Calculated properties

crystal  case  theory  result  measured
TaTiSi2  (100) film, about 7 Å thick (on the ordered crystal's own axes), with Zr for the outermost Ti  GGA-PBE  mean distance to the nearest neighbour 2.607 Å; height between the outermost atoms 5.758 Å; distance from a replaced site to the nearest atom of the rest of the film 2.668 Å  -
trigonal tellurium  (0001) surface, 6.0 Å thick layer  BLYP  electron affinity 4.5 eV  Te (P3121): electron affinity = 4.6 eV